Computed values

Within PBEsol on r2SCAN geometries, dissolved Ta in VN (P-6m2) (rich limits set by the pure elements or spontaneous vacancies, ignoring other compounds) (remark: the same calculation in r2SCAN missed its lab check) is found to have an activation energy for V-vacancy-mediated diffusion at equilibrium under V-rich conditions, referenced to the most stable site of 7.40 eV and an equilibrium activation energy Q for diffusion via V vacancies in the N-rich limit, measured from its lowest-energy site of 4.64 eV.
Within optB86b-vdW on r2SCAN geometries, dissolved Ag in divanadium nitride (P-31m, #162) (rich limits set by the pure elements or spontaneous vacancies, ignoring other compounds) (remark: the same calculation in r2SCAN missed its lab check) is found to have an activation energy for V-vacancy-mediated diffusion at equilibrium under V-rich conditions, referenced to the most stable site of 5.06 eV and an equilibrium activation energy Q for diffusion via V vacancies in the N-rich limit, measured from its lowest-energy site of 3.42 eV.